optB88-vdW//rev-vdW-DF2 gives Ti(N(CH3)2)4 adsorbed on Si-terminated C54-TiSi2(111) precovered with 13.2 H per nm² (in-plane cell area 1.82 nm²) (remark: the same calculation in rev-vdW-DF2 missed its lab check on clean surfaces; the surface itself rearranges; the layer rearranges into a lower form than its reference; the layer has a lower arrangement that the search missed; the search may have missed a lower arrangement of the layer; may include a further rebuilding of the surface; the clean surface was searched harder than the layer) a coverage-induced change in adsorption energy from the clean surface (positive if weaker) of 0.14 eV.
DFT (r2SCAN) predicts that oxygen interstitial close to the amorphous SiO2/amorphous InGaZnO4 interface (depth of 3.7 Å in amorphous InGaZnO4 from interface 1, 1 O neighbor(s) in charge state +2, 2 Ga and 1 In neighbor(s) in charge state -2) (remark: one site in one model; includes a wider rearrangement of the stack; the defect moves or rebonds away from this site; its depth differs with its charge; the same calculation in HSE06 missed its lab check) has a Hubbard U of the defect level, U_eff, with q = 0 as the middle charge state of 0.93 eV.
r²SCAN with HSE06 band edges gives interstitial Ar in HfSiO4 (I41/amd) (in the growth that favours it most, with chemical potentials relative to the elements of 0 eV for Ar) (remark: a lower state may be missing; not checked against measurements) an energy of formation for net charge +1 with the electron chemical potential at the VBM of 6.56 eV, an energy of formation for net charge 0 with the electron chemical potential at the VBM of 7.88 eV, an energy of formation for net charge -1 with the electron chemical potential at the VBM of 14.12 eV, an energy of formation for net charge -2 with the electron chemical potential at the VBM of 19.61 eV and an E_form (EF at midgap) of 7.88 eV.
PBE0-D3(BJ)/SMD//B3LYP-D4 with no outer waters gives the aqueous conversion of [WO3(C2H3NO2)]²⁻ (distorted trigonal bipyramidal, singlet, ligand bound by 1 O on N and 1 carbonyl O) to [WO3(C2H3NO2)(H2O)]²⁻ (octahedral, singlet, ligand bound by 1 O on N and 1 carbonyl O) (balanced by liquid water; ligand, in any protonation state: acetohydroxamate) (remark: not checked against measurements) a ΔG°(25 °C) of 19.5 kJ/mol.
r²SCAN+rVV10 gives rock salt Al0.67Sc0.33N with Ca on 8.33% of the cation sites and Ti on 8.33% of the cation sites (stress-free, one quasi-random Al24Sc16Ti4Ca4N48 cell) an effective CN of Al of 5.5, an average first-shell bond length of Al of 2.070 Å, an effective CN of Sc of 5.8, an average first-shell bond length of Sc of 2.186 Å, an effective CN of Ca of 5.8 and an average first-shell bond length of Ca of 2.296 Å.
binary-encounter-Bethe (BEB) theory on G0W0 levels//ωB97X-D3(BJ) gives gaseous BH(NH2)2 (name: diaminoborane) (remark: not checked against measurements) an electron-impact total ionization cross section (TICS) at 10 eV of 0.0499 Å², an electron-impact total ionization cross section (TICS) at 12 eV of 0.328 Å², an electron-impact total ionization cross section (TICS) at 15 eV of 1.14 Å², an electron-impact total ionization cross section (TICS) at 20 eV of 2.76 Å², an electron-impact total ionization cross section (TICS) at 30 eV of 5.25 Å² and an electron-impact total ionization cross section (TICS) at 50 eV of 7.36 Å².
r²SCAN+rVV10 predicts that the band of the antisymmetric Si-O stretch of O bonded to two Si (one mode per cell) at the reacting site before the step O-SiMe3* + Sn(NMe2)4 → O-Sn(NMe2)3* + SiMe3(NMe2) (earlier: SiMe3(NMe2) binds at O-H and loses NMe2 as HNMe2) on low-cristobalite SiO2(101) (single-silanol coverage: 4.9 nm⁻²) (in-plane cell area of 1.6 nm²) (remark: not checked against measurements) has an out-of-plane IR intensity per cell of 360 km/mol.
r²SCAN+rVV10 predicts that (Na, Nb) co-substituted perovskite CaTiO3 (4 Na on Ca sites and 4 Nb on Ti sites per 8 formula units) (space group P1, single quasi-random configuration, relaxed stress-free cell) (remark: not checked against measurements) has an average bond length dav of Nb of 1.974 Å, a length of the shortest bond to any niobium atom of 1.870 Å, an effective coordination number (ECN) of niobium of 5.9, a largest deviation of Nb from its ideal lattice site of 0.10 Å and a largest deviation of O from its ideal lattice site of 0.56 Å.
harmonic transition-state theory on rev-vdW-DF2 gives SiH2I2(ads) → SiHI2(ads) + H(ads) on Si-terminated NiSi2(111), PF3-precovered at 1.7 nm⁻² (in-plane cell area 1.15 nm²) (remark: this method missed its lab check on clean surfaces' barriers; any barrier to entering the layer is left out) a log10 of the reactive sticking probability at 300 °C, assuming no blocking by the layer of -3.9.
RPBE on r²SCAN geometries gives a La atom occupying an Ir lattice site in iridium silicide (IrSi) (Pnma) (chemical potentials bounded by the elemental phases or spontaneous vacancy formation, competing compounds not considered) (remark: not checked against measurements) a solution energy of La under Ir-rich conditions, relative to bulk La of 2.61 eV and a solution energy of La under Si-rich conditions, relative to bulk La of 1.28 eV.
rev-vdW-DF2 gives chlorine atom on Ru/Si-terminated RuSi(110) with the CsCl structure, precovered with O at 13.4 per nm² (in-plane cell area 0.97 nm²) (remark: this method missed its lab check on clean surfaces; the surface itself rearranges; the layer rearranges into a higher form than its reference, and a lower one may exist; an adsorbed state may be short-lived; the layer has a lower arrangement that the search missed; may include a further rebuilding of the surface) an adsorption energy, with more negative values meaning stronger binding of -2.92 eV and a coverage-induced change in adsorption energy from the clean surface (positive if weaker) of 0.12 eV.
hybrid DFT (HSE06) predicts that a B atom occupying a Ga lattice site complexed with Ga on the As site in zinc-blende GaAs (F-43m) (charge -1, spin 1/2, about Cs symmetry, nucleus: Ga with 3 As at 2.46 to 2.52 Å and 1 Ga at 2.52 Å, 2.52 Å from the atom with the most spin, mean of 2 alike) (remark: the isotropic part lacks core polarization) has a gallium-69 hyperfine parameter along the principal axis of weakest coupling of 500 MHz, a ⁶⁹Ga principal hyperfine coupling constant (second largest in magnitude) of 506 MHz and a principal value of A(⁶⁹Ga) with the greatest magnitude of 630 MHz.